PBEsol gives monoclinic Ag3Rh3Ir6Al4 (space group Cm, no. 8) a density of states within about 0.4 eV of the Fermi level of 0.859 states/eV per atom.

SG4 gives rhombohedral W4Cr9 (space group R-3m, no. 166) ((0001) in-plane biaxial strain of -1.6%) a density of states within about 0.4 eV of the Fermi level of 1.099 states/eV per atom.

r²SCAN gives monoclinic MnAuSe4 (space group P2/m, no. 10) (parallel spins) a density of states within about 0.4 eV of the Fermi level of 0.308 states/eV per atom, a spin polarisation near the Fermi level of 53.99 % and a largest spin moment on one atom of 4.010 μB.

PBEsol gives orthorhombic Sn3Pb3C4Ge2 (space group Pmm2, no. 25) ([100] axis strained uniaxially by -3%) a density of states within about 0.4 eV of the Fermi level of 0.217 states/eV per atom, an energy relative to the unstrained cell of 6.856 meV/atom and a uniaxial stress, positive in tension of -3.003 GPa.

r²SCAN gives triclinic Sc2Ta2BC2 (space group P1, no. 1) (in the unit cell of Sc2Mo2BC2) a density of states within about 0.4 eV of the Fermi level of 0.416 states/eV per atom.

PBEsol predicts that orthorhombic ordered Sr2InAu3Sn1.5Ge2.5 (space group Fmm2, no. 42) has a density of states within about 0.4 eV of the Fermi level of 0.289 states/eV per atom.

r²SCAN predicts that monoclinic ordered Sc4Pt2CuZn0.5Cd0.5 (space group P2/m, no. 10) ((001) in-plane biaxial strain of -1.6%) has a density of states within about 0.4 eV of the Fermi level of 0.576 states/eV per atom, an energy relative to the unstrained cell of 5.591 meV/atom and a mean in-plane stress, positive in tension of -3.160 GPa.

PBEsol gives Fe11Si (space group Cmmm) (at 6 GPa) a density of states within about 0.4 eV of the Fermi level of 0.885 states/eV per atom, a spin polarisation near the Fermi level of 20.88 % and a largest spin moment on one atom of 2.368 μB.

PBEsol predicts that trigonal Pb5Ge6C (space group P3m1, no. 156) (in the unit cell of Sn5Ge6C) has a density of states within about 0.4 eV of the Fermi level of 0.298 states/eV per atom.

PBEsol predicts that Mg2Hf2SbAs (space group Cmcm) (-1% biaxial strain in the (001) plane) has a density of states within about 0.4 eV of the Fermi level of 0.423 states/eV per atom, an energy relative to the unstrained cell of 2.809 meV/atom and a mean in-plane stress, positive in tension of -2.147 GPa.

PBEsol gives Ba4TiRuO8 (space group Cmmm) (-1% uniaxial strain along [010]) a density of states within about 0.4 eV of the Fermi level of 0.265 states/eV per atom, a spin polarisation near the Fermi level of -89.65 %, a largest spin moment on one atom of 1.307 μB, an energy relative to the unstrained cell of 0.776 meV/atom and a uniaxial stress, positive in tension of -1.617 GPa.

r²SCAN predicts that orthorhombic Sc7V2Te2 (space group Imm2, no. 44) has a density of states within about 0.4 eV of the Fermi level of 0.756 states/eV per atom, a spin polarisation near the Fermi level of -25.05 % and a largest spin moment on one atom of 2.404 μB.